Simulation summary

Bi2Sn2Te5 (#164), for T = 300 K
functional: r²SCAN+rVV10
median heat-carrier speed in the most thermally conductive direction: 0.91 km/s
median relaxation time τ of the heat carriers in the direction of maximum thermal conductivity: 11 ps

W2SeS3 (Pm), at 300 K
functional: r²SCAN+rVV10
median heat-carrier speed in the most thermally conductive direction: 2.6 km/s
median relaxation time τ of the heat carriers in the direction of maximum thermal conductivity: 55 ps

In2Se2S (C2/m), at 300 K
functional: r²SCAN+rVV10
median heat-carrier speed in the least thermally conductive direction: 1.1 km/s
median lifetime of phonons carrying heat along the worst-conducting direction: 36 ps

Mg2ZnBN3 (P63/mmc), at 300 K
functional: r2SCAN
median heat-carrier speed in the least thermally conductive direction: 2.7 km/s
median lifetime of phonons carrying heat along the worst-conducting direction: 26 ps